Simulation summary

NaInNpS4 (space group Imma) by r2SCAN+rVV10 -> shortest In–S bond length 2.61 angstrom, shortest Na–S bond length 2.66 angstrom, shortest Np–S bond length 2.71 angstrom
Mn3Pd2Pt3 (space group Cmmm) by DFT-r2SCAN -> N(E_F) 0.48 per eV per atom
La2Mg15Zn2 (space group R-3m) by DFT-r2SCAN -> EFG tensor eigenvalue V_zz for La -0.43 ×10²¹ V/m², lanthanum electric field gradient (EFG) asymmetry parameter 0.00, magnitude of C_Q(La) 2.12 MHz, max. NQR freq. (La) 0.455 MHz, EFG tensor eigenvalue V_zz for Zn -2.00 ×10²¹ V/m², zinc electric field gradient (EFG) asymmetry parameter 0.00
Ba5Si2Te (space group I4/mcm) by DFT-r2SCAN -> mean Bader charge on barium atoms 1.02 e, mean Bader charge on silicon atoms -1.73 e, mean Bader charge on tellurium atoms -1.56 e